## ordered Sn$_{0.5}$Ge$_{0.25}$Si$_{0.25}$ [P3m1]
PBEsol results
average volume per atom: 27.5 Å³ per atom

## ordered InSe$_{0.75}$S$_{0.25}$ [Pm], two-dimensional (2D) nanosheet, thickness of 2 layers
PBEsol+D3(BJ) results
conduction-band effective mass: 0.16 m_e

## Sn$_{3}$Ge$_{5}$S$_{4}$Se$_{4}$ [Pm], two-dimensional (2D) nanosheet, number of layers: 1
rev-vdW-DF2 results
harmonic average of the effective mass of holes over crystal directions: 0.306 m_e

## Zn$_{2}$Mg$_{2}$S$_{3}$Se(11$\bar{2}$0) surface [P3m1], film 3.9 angstroms in thickness
PBEsol results
valence band maximum below the vacuum level: 6.26 eV

## TiHf$_{3}$C$_{2}$N$_{2}$ [P4mm], Se dopant on a N site (Se$_{\mathrm{N}}$) (next to 2 Hf and 4 Ti), substituted fraction x = 1/8
PBE+rVV10L results
electronic DOS in a window of about ±0.4 eV centered on the Fermi energy: 0.212 states/eV per atom

## ordered In$_{0.25}$Al$_{0.75}$N(010) surface [Cm], film 8.0 angstroms in thickness
HSE03 results
computed smallest valence-to-conduction band gap at the same k-point: 2.525 eV

## β-H$_{2}$CdO$_{2}$, neutral Li interstitial (Li$_{\mathrm{i}}$), 30-atom supercell, elemental reference states
revTPSS results
remark: doubtful: it includes the strain energy of another functional's geometry
formation enthalpy: -0.38 eV

## NbTiO$_{4}$(010) surface [Cmmm], film 13.6 angstroms in thickness
vdW-DF-C09 results
vacuum work function: 4.41 eV